DFT results

transition-state theory on HSE06-D3(BJ)//r²SCAN+rVV10 gives tetrakis(dimethylamido)zirconium adsorbed on a full inhibitor layer of acetic acid (bound by AcOH + OH* → C2H3O2* + H2O; 3.4 per nm²) on a-SiO$_2$ slab with 4.1 surface OH per nm² (1.45 nm² surface unit cell, gas-phase pressure of 10 Pa) (remark: not checked against measurements; one patch of a glass that a learned potential made; the slab has a lower form; with estimated vibrations) a log10 θ$_{mol}$,eq (fractional, non-reactive) at 250 °C of -9.5.